- Hg2SiGeS2 (Pc): PET-OMAD-S (machine-learned potential) formation energy from the elements -0.15 eV atom⁻¹